Relaxed structures from a DFT study of interstitial H near the interface of Si3N4 on GaN(1-100)

They can include metastable forms and reference structures, such as a clean host or a free molecule. Learned potentials proposed many of the starting structures, and made any amorphous part.

A periodic cell (Ga80H19N150Si50, charge +1), relaxed in r2SCAN:
299
Lattice="12.7344 0 0 0 10.3688 0 -0.7444 -0.0573 24.4299" pbc="T T T"
Ga 4.688 2.424 0.439
Ga 7.794 2.59 0.44
Ga 10.947 2.442 0.519
N 4.56 4.468 0.527
N 1.426 9.61 0.62
Ga 1.467 2.53 0.655
N 1.292 4.575 0.698
N 7.703 4.604 0.694
N 10.848 9.69 0.694
N 10.832 4.459 0.754
Ga 1.275 7.69 0.903
Ga 10.839 7.727 0.929
Ga 4.555 7.753 0.925
N 4.737 9.692 0.859
Ga 7.72 7.716 0.956
N 7.774 9.654 0.979
N 9.345 1.951 1.542
Ga 12.542 10.338 1.515
N 3.1 1.935 1.6
N 12.547 1.924 1.559
N 6.258 1.994 1.575
Ga 2.95 5.138 1.557
Ga 3.031 10.343 1.628
Ga 9.361 0.014 1.733
Ga 6.117 5.129 1.654
Ga 9.284 5.138 1.736
Ga 12.444 5.146 1.693
Ga 6.226 0.06 1.783
N 2.914 7.087 1.753
N 6.106 7.063 1.835
N 9.284 7.076 1.879
N 12.417 7.103 1.853
Ga 12.525 2.546 3.432
Ga 3.029 2.56 3.436
Ga 6.193 2.568 3.442
Ga 9.348 2.557 3.436
N 2.98 4.524 3.443
N 12.529 9.726 3.425
N 6.152 4.511 3.488
N 12.499 4.498 3.521
N 2.974 9.709 3.471
N 9.312 4.497 3.551
Ga 2.926 7.753 3.556
Ga 6.147 7.773 3.603
Ga 9.318 7.757 3.643
Ga 12.476 7.77 3.617
N 6.176 9.723 3.583
N 9.359 9.718 3.554
Ga 4.58 5.228 4.302
Ga 1.375 -0.008 4.378
N 1.408 1.947 4.375
N 4.603 1.926 4.407
N 7.767 1.938 4.412
N 10.942 1.931 4.394
Ga 1.369 5.16 4.4
Ga 7.728 5.163 4.447
Ga 4.555 10.34 4.426
Ga 10.966 10.352 4.423
Ga 7.771 -0.011 4.467
Ga 10.913 5.149 4.458
N 1.355 7.111 4.487
N 4.529 7.138 4.485
N 7.713 7.107 4.526
N 10.904 7.102 4.537
H 3.533 4.165 5.779
Ga 1.382 2.558 6.242
N 4.429 4.473 6.187
N 1.37 9.716 6.228
Ga 4.617 2.437 6.275
Ga 7.764 2.558 6.264
Ga 10.936 2.554 6.255
N 1.395 4.526 6.269
N 7.691 4.511 6.284
N 10.902 4.505 6.295
Ga 10.9 7.744 6.345
Ga 1.343 7.765 6.3
Ga 4.529 7.767 6.312
Ga 7.722 7.75 6.334
N 4.544 9.719 6.269
N 7.754 9.699 6.283
N 10.951 9.702 6.265
N -0.196 1.927 7.19
N 2.982 1.936 7.189
N 6.186 1.927 7.227
N 9.348 1.925 7.195
Ga 9.311 5.143 7.228
Ga 12.501 5.14 7.201
N 6.105 7.103 7.237
N 9.297 7.092 7.246
N 12.505 7.094 7.222
N 2.939 7.152 7.237
Ga -0.201 10.34 7.194
Ga 2.94 10.343 7.186
Ga 6.161 10.334 7.173
Ga 9.356 10.338 7.177
Ga 2.867 5.248 7.33
Ga 6.197 5.186 7.273
Ga 2.978 2.581 9.045
N -0.217 4.491 9.034
Ga -0.252 7.73 9.05
N -0.186 9.685 9.026
N 2.953 9.728 9.018
N 6.146 9.719 8.979
N 9.339 9.68 8.983
Ga -0.198 2.539 9.056
Ga 9.343 2.55 9.055
Ga 6.163 2.582 9.087
N 2.972 4.535 9.09
N 6.119 4.53 9.057
N 9.28 4.499 9.06
Ga 9.278 7.727 9.081
Ga 2.942 7.786 9.076
Ga 6.121 7.771 9.09
Ga 4.563 0.038 9.88
Ga 7.755 -0.02 9.881
N 10.882 7.047 9.937
N 1.343 7.097 9.95
Ga 10.93 10.289 9.916
N 1.413 1.916 9.993
N 7.759 1.944 10.002
N 10.944 1.876 9.969
N 4.552 1.997 10.013
Ga 1.351 5.139 9.997
Ga 10.9 5.096 9.955
Ga 4.566 5.185 10.046
N 4.524 7.132 9.986
N 7.684 7.102 10.034
Ga 1.385 10.332 10.005
Ga 7.708 5.155 10.056
N 7.753 9.682 11.642
N 4.61 9.782 11.645
N 10.942 9.584 11.69
Ga 1.453 2.524 11.846
Ga 10.971 2.455 11.833
N 10.893 4.398 11.752
N 1.396 4.469 11.8
Ga 10.824 7.643 11.765
Ga 1.285 7.74 11.761
Ga 4.482 7.827 11.797
Ga 7.799 2.594 11.873
Ga 4.56 2.675 11.888
N 7.651 4.546 11.903
N 4.603 4.62 11.893
Ga 7.646 7.761 11.904
N 1.425 9.695 11.857
Ga 6.222 0.05 12.551
N -0.311 6.961 12.632
Ga 9.356 10.144 12.628
N 6.17 1.971 12.654
Ga -0.248 4.962 12.721
N 2.848 7.105 12.704
Ga 3.132 -0.031 12.773
N 9.379 1.733 12.791
N -0.102 1.848 12.752
Ga 9.327 4.96 12.794
Ga 2.933 5.173 12.779
N 9.264 6.941 12.766
Ga -0.237 10.244 12.761
N 5.998 7.37 12.936
N 3.029 1.93 12.978
Ga 6.117 5.305 13.057
H 6.162 2.145 13.662
N 3.837 9.171 14.143
H 11.949 9.887 14.142
Si 2.665 7.987 14.233
N 8.955 9.201 14.21
Si -0.302 7.422 14.301
N 9.293 3.883 14.371
N -0.321 4.038 14.352
N 3.162 4.348 14.421
Si 9.274 7.545 14.449
Si 5.449 8.563 14.368
N 6.364 9.979 14.376
Si 9.576 2.192 14.516
Si -0.11 2.379 14.465
N 1.052 8.454 14.611
Si 2.908 2.662 14.654
N 6.019 4.999 14.994
N 10.878 7.516 14.965
N 11.162 1.774 15.129
Si 7.87 10.047 15.191
N 1.397 2.144 15.395
N 0.289 6.282 15.41
Si 4.475 4.422 15.527
N 8.423 6.326 15.492
H 11.164 0.86 15.567
N 8.575 1.234 15.629
N 2.873 7.146 15.687
N 4.274 2.65 15.801
N 5.569 7.575 15.754
Si 9.178 4.686 15.858
Si -0.362 4.823 15.852
Si 6.764 6.315 16.039
H 10.934 7.295 15.954
Si 1.271 7.439 16.093
H 7.325 3.518 16.448
N 10.776 4.853 16.515
N 7.682 9.047 16.55
Si 4.189 7.113 16.692
H 6.704 8.82 16.702
N 2.228 0.105 16.889
N 8.248 3.565 16.881
N 4.26 5.37 16.986
Si 1.617 1.752 17.141
H 1.589 4.866 17.11
N 0.646 4.507 17.233
Si 8.645 1.888 17.301
Si 4.426 2.235 17.467
N 0.791 8.015 17.567
H 9.905 9.767 17.569
Si 1.037 9.717 17.844
N 6.612 6.257 17.894
Si 8.533 9.467 17.949
N 12.043 9.947 17.936
N 4.786 0.594 18.024
N 2.85 2.516 18.137
Si 10.86 5.344 18.125
N 3.841 8.096 18.078
Si 3.429 9.84 18.096
N 5.624 3.286 18.232
Si 5.373 5.088 18.247
N 7.74 0.667 18.309
N 0.234 2.003 18.267
N 10.1 2.119 18.275
N 10.9 7.039 18.299
Si 12.079 8.212 18.467
Si 11.499 1.048 18.702
Si 0.371 3.704 18.723
H 2.325 6.199 18.865
Si 6.21 0.271 19.028
N 9.33 5.133 18.976
N 8.459 8.079 18.964
N 11.578 4.226 19.242
N 2.086 9.847 19.232
Si 6.858 7.507 19.275
Si 9.964 3.522 19.41
Si 9.535 6.842 19.39
Si 3.418 6.998 19.411
N 6.039 9.002 19.411
N 4.76 5.85 19.703
Si 5.801 2.771 19.901
Si 2.764 2.883 19.857
N 1.572 4.167 19.915
H 7.514 4.354 19.887
N -0.148 8.36 20.077
H 5.317 8.926 20.124
N 11.043 0.452 20.359
N 6.018 1.175 20.508
N 4.318 3.265 20.501
Si 1.482 8.928 20.513
N 6.964 3.841 20.581
N 2.825 7.837 20.813
N 9.457 2.83 20.932
N 2.115 1.81 20.999
H 12.076 3.348 20.951
N 9.98 6.888 21.009
N 6.884 7.214 21.002
Si 4.78 4.799 21.107
H 10.698 6.186 21.21
Si 11.872 9.502 21.165
H 7.048 6.259 21.284
H 2.763 1.122 21.359
N -0.633 2.53 21.549
Si 1.749 4.978 21.46
Si 10.623 1.705 21.552
N 0.694 9.782 21.803
Si 8.03 3.233 21.871
N 3.35 5.215 21.873
Si 0.96 2.317 22.149
Si 5.89 1.01 22.291
N 1.155 6.389 22.354
Si 9.785 7.826 22.387
Si 6.936 8.264 22.435
H 11.56 3.891 22.471
Si 2.618 7.449 22.5
N 10.983 9.056 22.538
N 8.514 9.031 22.643
N 1.219 3.915 22.663
N 5.58 4.843 22.686
N 5.739 9.584 22.667
N 7.123 2.102 22.903
N 8.45 4.604 22.852
N 11.45 4.837 22.862
N 2.685 9.179 23.114
N 10.145 1.321 23.197
N 4.432 1.256 23.303
Si 0.328 5.192 23.419
Si 4.072 5.291 23.424
Si 9.834 10.02 23.383
Si 1.211 10.077 23.379
Si 6.995 5.333 23.515
Si 4.183 9.922 23.527
N 1.022 1.386 23.564
Si 9.952 5.156 23.576
N 6.893 7.03 23.646
N 9.893 6.819 23.735
N 3.74 6.921 23.681
H 0.017 6.815 24.084
H 6.975 9.853 24.422

A periodic cell (Ga80H19N150Si50, charge +1), relaxed in r2SCAN:
299
Lattice="12.7344 0 0 0 10.3688 0 -0.7444 -0.0573 24.4299" pbc="T T T"
Ga 4.68 2.429 0.435
Ga 7.774 2.597 0.442
Ga 10.918 2.448 0.487
N 4.552 4.472 0.529
Ga 1.463 2.542 0.634
N 1.42 9.615 0.615
N 10.817 4.465 0.748
N 1.285 4.585 0.694
N 7.684 4.61 0.703
N 10.834 9.696 0.686
Ga 1.271 7.696 0.899
Ga 10.825 7.733 0.923
Ga 4.55 7.757 0.925
N 4.729 9.697 0.857
Ga 7.706 7.719 0.96
N 7.761 9.658 0.979
N 12.524 1.925 1.509
N 9.33 1.957 1.536
Ga 12.531 10.338 1.495
N 3.087 1.941 1.589
N 6.242 1.997 1.581
Ga 2.95 5.148 1.557
Ga 3.025 10.349 1.625
Ga 9.348 0.019 1.728
Ga 6.096 5.132 1.683
Ga 9.268 5.144 1.735
Ga 12.43 5.16 1.674
Ga 6.214 0.061 1.791
N 2.906 7.096 1.75
N 6.096 7.068 1.839
N 12.407 7.113 1.845
N 9.276 7.082 1.877
Ga 12.46 2.555 3.337
Ga 3.027 2.583 3.415
Ga 6.172 2.578 3.448
Ga 9.315 2.567 3.427
N 2.962 4.53 3.433
N 12.518 9.738 3.415
N 6.118 4.514 3.514
N 9.296 4.505 3.548
N 12.482 4.504 3.505
N 2.974 9.718 3.47
Ga 2.941 7.756 3.556
Ga 6.125 7.759 3.616
Ga 9.302 7.762 3.642
Ga 12.462 7.783 3.607
N 6.161 9.722 3.588
N 9.35 9.725 3.55
N 1.364 1.938 4.285
Ga 1.369 5.205 4.348
Ga 10.954 -0.009 4.414
N 4.568 1.939 4.417
N 7.748 1.94 4.414
N 10.924 1.944 4.381
Ga 4.529 5.167 4.423
Ga 1.372 10.342 4.37
Ga 4.549 10.352 4.44
Ga 7.758 -0.009 4.469
Ga 7.707 5.163 4.461
Ga 10.897 5.16 4.452
N 1.347 7.138 4.473
N 4.516 7.114 4.492
N 7.706 7.112 4.529
N 10.897 7.112 4.532
Ga 1.012 2.741 5.936
Ga 4.593 2.593 6.246
Ga 10.864 2.571 6.246
N 1.355 4.564 6.223
N 1.398 9.726 6.231
Ga 7.734 2.574 6.269
N 4.54 4.526 6.271
N 7.717 4.519 6.292
N 10.906 4.516 6.292
Ga 4.55 7.735 6.317
Ga 1.366 7.752 6.302
Ga 7.719 7.755 6.342
Ga 10.899 7.759 6.34
N 4.566 9.691 6.265
N 7.758 9.709 6.284
N 10.959 9.718 6.258
Ga 6.16 -0.014 7.171
N -0.202 1.939 7.161
N 6.145 1.944 7.217
N 9.328 1.926 7.2
Ga 2.966 5.149 7.215
Ga 6.138 5.162 7.232
Ga 9.302 5.156 7.229
Ga 12.49 5.183 7.211
N 2.946 7.103 7.226
N 6.129 7.111 7.25
N 9.307 7.106 7.246
N 12.508 7.122 7.218
Ga 2.996 10.248 7.209
Ga -0.185 10.333 7.181
Ga 9.354 10.339 7.177
H 2.135 2.033 7.263
N 3.131 1.845 7.352
N -0.199 4.501 9.025
N -0.165 9.702 9.017
N 2.979 9.685 9.042
N 6.165 9.727 8.979
N 9.358 9.687 8.984
Ga -0.171 2.558 9.056
Ga 6.188 2.595 9.086
Ga 9.357 2.562 9.06
N 2.996 4.535 9.062
N 6.154 4.535 9.065
N 9.303 4.508 9.062
Ga -0.236 7.742 9.052
Ga 2.962 7.735 9.068
Ga 9.292 7.733 9.082
Ga 6.143 7.771 9.082
Ga 3.06 2.607 9.185
Ga 4.591 0.024 9.895
Ga 7.771 -0.015 9.882
N 1.353 7.094 9.95
N 10.901 7.056 9.935
Ga 10.947 10.298 9.912
N 1.438 1.914 9.994
N 7.782 1.947 10.005
N 10.972 1.885 9.956
Ga 1.383 5.14 9.976
Ga 10.916 5.104 9.955
Ga 4.6 5.182 10.037
N 4.549 7.125 9.992
N 7.704 7.11 10.039
Ga 1.412 10.322 10.006
N 4.617 1.984 10.08
Ga 7.721 5.161 10.052
N 7.771 9.687 11.644
N 10.914 4.402 11.749
N 10.961 9.589 11.685
N 4.632 9.776 11.66
Ga 10.991 2.46 11.829
N 1.416 4.468 11.788
Ga 10.84 7.648 11.764
Ga 1.303 7.738 11.761
Ga 4.501 7.822 11.797
Ga 1.469 2.525 11.857
Ga 7.82 2.601 11.875
Ga 4.602 2.679 11.937
N 4.622 4.623 11.896
N 7.671 4.552 11.906
Ga 7.662 7.764 11.905
N 1.442 9.696 11.859
Ga 6.243 0.052 12.56
N -0.295 6.963 12.63
Ga 9.375 10.148 12.626
N 6.209 1.974 12.691
Ga -0.227 4.966 12.715
N 2.864 7.106 12.706
N 9.404 1.737 12.787
N -0.086 1.848 12.754
Ga 9.346 4.964 12.792
Ga 2.951 5.174 12.775
N 9.283 6.946 12.767
Ga -0.22 10.245 12.761
Ga 3.151 10.336 12.78
N 6.016 7.372 12.942
N 3.046 1.929 12.987
Ga 6.138 5.309 13.059
H 6.222 2.138 13.7
H 11.96 9.888 14.14
Si 2.678 7.987 14.235
N 3.85 9.171 14.153
N 8.973 9.205 14.209
N -0.308 4.041 14.348
Si -0.289 7.423 14.3
N 9.307 3.885 14.368
N 3.173 4.35 14.42
Si 9.288 7.548 14.449
Si 5.463 8.562 14.371
N 6.38 9.976 14.383
Si 9.593 2.195 14.513
Si -0.097 2.382 14.466
N 1.064 8.455 14.61
Si 2.918 2.665 14.66
N 6.03 5 14.998
N 10.892 7.518 14.966
N 11.177 1.777 15.131
Si 7.888 10.047 15.192
N 1.407 2.148 15.397
N 0.301 6.283 15.409
Si 4.485 4.425 15.528
N 8.433 6.328 15.492
H 11.179 0.864 15.57
N 8.588 1.237 15.626
N 2.883 7.146 15.689
N 4.283 2.653 15.805
Si -0.353 4.826 15.848
N 5.581 7.577 15.76
Si 9.186 4.688 15.854
Si 6.774 6.315 16.042
H 10.948 7.298 15.954
Si 1.281 7.44 16.093
H 7.33 3.522 16.44
N 10.784 4.854 16.51
N 7.701 9.046 16.549
Si 4.199 7.115 16.695
H 6.723 8.816 16.696
N 2.233 0.109 16.889
N 8.251 3.568 16.877
N 4.268 5.372 16.988
Si 1.621 1.755 17.142
H 1.595 4.867 17.112
N 0.651 4.51 17.232
Si 8.649 1.892 17.297
Si 4.43 2.238 17.47
N 0.794 8.019 17.564
H 9.912 9.775 17.583
Si 1.04 9.72 17.842
N 6.618 6.259 17.9
N 12.047 9.952 17.931
N 4.788 0.597 18.026
Si 8.539 9.472 17.954
N 2.853 2.52 18.137
Si 10.864 5.348 18.12
N 3.845 8.098 18.08
Si 3.432 9.842 18.097
N 5.627 3.289 18.235
N 7.742 0.671 18.305
N 0.236 2.007 18.265
N 10.102 2.124 18.272
Si 5.377 5.091 18.251
N 10.901 7.043 18.293
Si 12.079 8.216 18.461
Si 11.501 1.053 18.697
Si 0.372 3.708 18.721
H 2.324 6.202 18.86
Si 6.213 0.275 19.027
N 9.332 5.138 18.968
N 8.462 8.085 18.969
N 11.578 4.231 19.24
N 2.087 9.849 19.231
Si 6.861 7.511 19.277
Si 9.962 3.528 19.404
Si 9.538 6.845 19.385
Si 3.417 6.999 19.41
N 6.043 9.006 19.411
N 4.757 5.85 19.705
Si 5.799 2.774 19.903
Si 2.763 2.886 19.856
N 1.572 4.17 19.913
H 7.509 4.36 19.889
N -0.152 8.363 20.072
H 5.316 8.93 20.119
N 11.04 0.455 20.352
N 6.021 1.178 20.508
N 4.316 3.265 20.504
Si 1.479 8.928 20.509
N 6.958 3.849 20.584
N 2.821 7.836 20.811
N 9.448 2.837 20.926
H 12.066 3.357 20.949
N 2.108 1.812 20.993
N 9.979 6.887 21.005
N 6.88 7.215 21.003
Si 4.777 4.8 21.11
H 10.698 6.186 21.208
Si 11.867 9.504 21.159
H 7.037 6.259 21.286
H 2.75 1.118 21.35
Si 10.614 1.709 21.541
N -0.642 2.535 21.542
Si 1.745 4.98 21.458
N 0.69 9.782 21.799
Si 8.023 3.239 21.871
N 3.345 5.215 21.875
Si 0.951 2.32 22.139
Si 5.885 1.013 22.291
N 1.15 6.391 22.351
Si 9.78 7.829 22.38
Si 6.928 8.265 22.435
H 11.552 3.895 22.469
Si 2.614 7.452 22.498
N 10.975 9.062 22.531
N 8.506 9.033 22.635
N 1.208 3.917 22.659
N 5.573 4.845 22.689
N 5.733 9.588 22.667
N 7.115 2.107 22.904
N 8.439 4.608 22.856
N 11.441 4.841 22.86
N 2.68 9.183 23.11
N 10.128 1.323 23.183
N 4.427 1.26 23.302
Si 0.32 5.197 23.414
Si 4.067 5.294 23.427
Si 9.821 10.023 23.373
Si 1.207 10.08 23.373
Si 6.983 5.337 23.522
Si 4.178 9.926 23.526
N 1.013 1.389 23.553
Si 9.941 5.163 23.572
N 6.885 7.034 23.648
N 9.887 6.825 23.73
N 3.735 6.925 23.681
H 0.011 6.823 24.079
H 6.957 9.858 24.423

A periodic cell (Ga80H19N150Si50, net moment 1 μB), relaxed in r2SCAN:
299
Lattice="12.7344 0 0 0 10.3688 0 -0.7444 -0.0573 24.4299" pbc="T T T"
Ga 4.687 2.435 0.439
Ga 7.787 2.604 0.449
Ga 10.939 2.453 0.517
N 4.582 4.474 0.484
Ga 1.465 2.549 0.648
N 1.421 9.63 0.608
N 10.804 4.466 0.71
N 1.288 4.602 0.663
N 7.692 4.618 0.692
N 10.838 9.707 0.686
Ga 1.271 7.711 0.891
Ga 10.823 7.745 0.917
Ga 4.561 7.767 0.914
N 4.739 9.707 0.851
Ga 7.711 7.726 0.963
N 7.769 9.665 0.981
N 12.546 1.941 1.549
N 9.341 1.964 1.542
Ga 2.988 5.157 1.478
Ga 12.538 10.36 1.507
N 3.092 1.947 1.588
N 6.253 2.005 1.577
Ga 12.406 5.166 1.617
Ga 3.031 10.363 1.624
Ga 9.355 0.027 1.738
Ga 6.103 5.135 1.684
Ga 9.276 5.146 1.737
N 2.914 7.109 1.723
Ga 6.221 0.069 1.796
N 6.1 7.073 1.834
N 12.406 7.124 1.825
N 9.28 7.086 1.875
N 3.032 4.526 3.312
Ga 3.022 2.577 3.437
Ga 9.342 2.571 3.446
Ga 12.527 2.559 3.434
N 12.452 4.509 3.419
N 12.518 9.762 3.411
Ga 6.181 2.586 3.456
N 6.128 4.523 3.514
Ga 2.959 7.789 3.535
N 2.984 9.741 3.463
N 9.311 4.51 3.55
Ga 6.129 7.759 3.618
Ga 9.309 7.761 3.646
Ga 12.453 7.813 3.589
N 6.167 9.723 3.587
N 9.356 9.725 3.553
Ga 1.389 5.262 4.067
Ga 1.376 -0.011 4.384
Ga 4.556 -0.002 4.444
Ga 10.958 -0.003 4.427
N 4.589 1.949 4.413
N 7.762 1.94 4.411
N 10.941 1.946 4.397
N 1.402 1.963 4.403
Ga 4.517 5.167 4.422
N 1.35 7.188 4.41
Ga 7.763 -0.008 4.473
Ga 7.718 5.161 4.463
Ga 10.928 5.156 4.458
N 4.515 7.119 4.484
N 7.711 7.111 4.528
N 10.906 7.109 4.525
H 1.423 4.708 5.76
N 1.375 9.684 6.231
Ga 1.387 2.459 6.318
Ga 10.938 2.548 6.269
Ga 4.569 2.565 6.27
Ga 7.75 2.565 6.272
N 4.537 4.52 6.276
N 7.723 4.513 6.292
N 10.923 4.502 6.302
Ga 1.363 7.71 6.281
Ga 4.54 7.744 6.314
Ga 7.72 7.75 6.344
Ga 10.905 7.732 6.341
N 4.55 9.697 6.265
N 7.753 9.704 6.286
N 10.946 9.688 6.26
N 1.379 4.345 6.752
Ga 6.149 -0.017 7.168
N 3.005 1.884 7.22
N 6.159 1.939 7.213
N 9.344 1.921 7.199
N 12.509 1.869 7.222
Ga 9.309 5.136 7.23
Ga 6.14 5.154 7.226
N 2.95 7.093 7.227
N 6.124 7.107 7.244
N 9.306 7.088 7.247
N 12.508 7.077 7.223
Ga -0.204 10.295 7.202
Ga 2.961 10.309 7.191
Ga 9.354 10.335 7.177
Ga 3.032 5.149 7.335
Ga 12.454 5.13 7.32
N -0.185 9.662 9.041
N 2.96 9.692 9.026
N 6.151 9.718 8.978
N 9.343 9.674 8.986
Ga -0.203 2.52 9.077
Ga 9.344 2.544 9.058
Ga 2.992 2.568 9.061
Ga 6.164 2.585 9.074
N -0.251 4.47 9.132
N 6.147 4.529 9.068
N 9.289 4.493 9.071
Ga -0.243 7.712 9.056
Ga 2.95 7.743 9.059
Ga 9.283 7.721 9.08
Ga 6.131 7.763 9.077
N 3.023 4.516 9.155
Ga 4.569 0.023 9.879
Ga 7.755 -0.024 9.878
N 10.883 7.041 9.947
Ga 10.93 10.278 9.921
N 1.418 1.897 10.005
N 7.761 1.938 10.005
N 10.937 1.861 9.988
N 4.565 1.978 10.027
Ga 1.376 5.114 9.998
Ga 7.709 5.149 10.05
Ga 10.88 5.089 10.001
N 1.35 7.074 9.953
N 4.539 7.121 9.991
N 7.692 7.1 10.04
Ga 1.395 10.312 10.002
Ga 4.605 5.171 10.068
N 7.757 9.679 11.645
N 10.943 9.579 11.701
N 4.615 9.774 11.65
Ga 10.967 2.449 11.843
Ga 1.456 2.516 11.849
N 10.882 4.39 11.791
N 1.403 4.459 11.816
Ga 10.826 7.641 11.769
Ga 1.293 7.727 11.755
Ga 4.489 7.819 11.789
Ga 7.799 2.593 11.868
Ga 4.571 2.666 11.888
N 7.658 4.545 11.913
N 4.622 4.613 11.923
Ga 7.648 7.756 11.899
N 1.429 9.684 11.863
Ga 6.226 0.046 12.549
N -0.307 6.955 12.635
Ga 9.356 10.142 12.631
N 6.178 1.965 12.662
Ga -0.243 4.955 12.724
N 2.854 7.099 12.707
N 9.377 1.729 12.803
N -0.1 1.842 12.761
Ga 9.321 4.957 12.812
Ga 2.942 5.165 12.781
N 9.265 6.941 12.776
Ga -0.232 10.239 12.761
Ga 3.137 10.331 12.772
N 6.002 7.368 12.943
N 3.034 1.924 12.985
Ga 6.127 5.297 13.063
H 6.172 2.14 13.669
H 11.959 9.886 14.147
Si 2.668 7.983 14.23
N 3.839 9.169 14.151
N 8.961 9.204 14.222
Si -0.3 7.419 14.3
N 9.286 3.879 14.388
N -0.322 4.034 14.36
N 3.159 4.348 14.431
Si 5.452 8.558 14.363
N 6.365 9.976 14.377
Si 9.575 2.19 14.521
Si -0.111 2.375 14.468
Si 9.277 7.547 14.452
N 1.055 8.45 14.613
Si 2.911 2.66 14.652
N 6.025 4.997 15.005
N 10.882 7.517 14.968
N 11.162 1.772 15.137
Si 7.869 10.047 15.194
N 1.399 2.144 15.397
N 0.288 6.282 15.414
Si 4.477 4.421 15.529
N 8.427 6.328 15.501
H 11.164 0.851 15.561
N 8.572 1.235 15.637
N 2.873 7.143 15.687
N 4.278 2.647 15.799
N 5.571 7.575 15.756
Si 9.177 4.685 15.868
Si -0.362 4.823 15.852
Si 6.766 6.315 16.04
H 10.939 7.298 15.956
Si 1.272 7.438 16.091
H 7.322 3.525 16.471
N 10.777 4.855 16.519
N 7.676 9.052 16.555
Si 4.19 7.114 16.689
H 6.699 8.819 16.702
N 2.231 0.108 16.884
N 8.247 3.568 16.899
N 4.259 5.371 16.988
Si 1.619 1.755 17.137
H 1.592 4.864 17.105
N 0.648 4.51 17.232
Si 8.646 1.89 17.305
Si 4.428 2.236 17.462
N 0.793 8.019 17.565
H 9.903 9.769 17.57
Si 1.04 9.721 17.839
N 6.617 6.258 17.894
N 12.045 9.953 17.932
N 4.788 0.596 18.021
Si 8.53 9.471 17.95
N 2.853 2.517 18.133
Si 10.864 5.352 18.125
N 3.842 8.101 18.073
Si 3.431 9.844 18.091
N 5.625 3.289 18.224
Si 5.375 5.092 18.243
N 7.742 0.671 18.315
N 0.236 2.007 18.266
N 10.103 2.123 18.275
N 10.902 7.047 18.296
Si 12.081 8.219 18.465
Si 11.502 1.054 18.7
Si 0.373 3.709 18.72
H 2.326 6.207 18.87
Si 6.21 0.273 19.028
N 9.335 5.142 18.977
N 8.458 8.083 18.963
N 11.58 4.232 19.24
N 2.086 9.856 19.226
Si 6.857 7.508 19.276
Si 9.965 3.528 19.407
Si 9.537 6.85 19.386
Si 3.421 7.009 19.409
N 6.038 9.004 19.41
N 4.766 5.861 19.696
Si 5.802 2.773 19.892
Si 2.766 2.89 19.851
N 1.578 4.176 19.901
H 7.516 4.355 19.871
N -0.146 8.369 20.074
H 5.322 8.931 20.129
N 11.042 0.457 20.354
N 6.016 1.179 20.504
N 4.321 3.272 20.489
Si 1.484 8.94 20.51
N 6.965 3.843 20.565
N 2.833 7.854 20.808
N 9.453 2.839 20.927
H 12.068 3.366 20.948
N 2.117 1.821 20.995
N 9.987 6.906 21.001
N 6.887 7.223 21.003
Si 4.785 4.805 21.095
H 10.705 6.206 21.208
Si 11.872 9.51 21.163
H 7.033 6.267 21.29
H 2.773 1.15 21.373
Si 1.754 4.993 21.446
Si 10.62 1.714 21.546
N -0.636 2.538 21.532
N 0.694 9.793 21.799
Si 8.023 3.245 21.864
N 3.354 5.218 21.859
Si 0.955 2.333 22.138
Si 5.889 1.021 22.29
N 1.163 6.407 22.336
Si 9.78 7.844 22.378
Si 6.934 8.275 22.436
H 11.55 3.916 22.454
Si 2.62 7.472 22.495
N 10.98 9.07 22.534
N 1.205 3.935 22.638
N 8.51 9.048 22.631
N 5.59 4.864 22.661
N 5.738 9.596 22.662
N 8.436 4.626 22.828
N 11.439 4.866 22.831
N 7.119 2.116 22.899
N 2.684 9.197 23.107
N 10.141 1.333 23.188
N 4.429 1.269 23.294
Si 0.32 5.216 23.395
Si 4.088 5.307 23.402
Si 9.829 10.035 23.38
Si 1.209 10.096 23.376
Si 9.936 5.173 23.548
Si 6.99 5.348 23.515
Si 4.184 9.937 23.526
N 1.017 1.405 23.551
N 6.889 7.045 23.648
N 9.881 6.834 23.722
N 3.75 6.937 23.663
H 0.012 6.835 24.065
H 6.968 9.868 24.426
